r2SCAN+rVV10 run on ordered TiCl1.5Br1.5 [R3], ultrathin sheet, 2 ML (remark: doubtful: the run may have ended in a false, metastable or unconverged electronic or spin state) finished: density of states N(E) averaged over approximately E_F ± 0.2 eV = 0.752 states/eV per atom, spin polarisation near the Fermi level = 100 %
PBE0@PBE run on Ta2O5 [Cmmm], (010) facet, 19.7 Å thick film finished: ionization energy = 7.2 eV
PBEsol run on L12-ordered AgAu3, Pd dopant on an Ag site, substitution level 1/8 finished: substitution energy E_sub = -0.1 eV
LDA run on Na3VO4 [I-42m], (100) facet, 10.0 Å thick film (remark: doubtful: it includes the strain energy of another functional's geometry) finished: specific surface energy = 0.9 J m⁻²
PBEsol run on ordered CuI0.5Cl0.5 [P-4m2] (remark: doubtful: the cell and its end members may not have kept one structure) finished: ΔH_mix relative to CuI (F-43m) and CuCl (F-43m) = 26.22 meV per atom
HSE03 run on CdZn2Te3 [P3m1], In substituting for Zn (site 1 of 2), 1 in 8 (remark: doubtful) finished: computed largest gap near E_F = 0.964 eV, net spin magnetisation per cell = 0.000 Bohr magnetons, largest single-site spin moment (m_max) = 0.000 Bohr magnetons
SevenNet-l3i5 (machine-learned potential) run on Y2TaNbO8 [C2], P substituting for O (site 4 of 4), 1 in 16 finished: substitution energy E_sub = 6.4 eV
r2SCAN run on Ga2Al3P5 [Cm], (010) surface, 7.7 Å film finished: specific surface energy = 1.0 J m⁻²